Computed values

Task: estimate the HSE result for Zn<sub>2</sub>PBr (space group I-42d).
Answer: enthalpy of formation -0.6 eV/atom

Q: What does HSE give for La<sub>6</sub>GeP<sub>2</sub>Te<sub>3</sub> (space group P-1)?
A: The electronic DOS in a window of about ±0.4 eV centered on the Fermi energy is 0.314 states/eV per atom.